Computed values

According to hybrid DFT (HSE06), orthorhombic barium praseodymium indium telluride (Ba<sub>2</sub>PrInTe<sub>5</sub>) [Cmc2<sub>1</sub>] has a mean mass of the heavier carrier in HSE06 of 0.719 mₑ.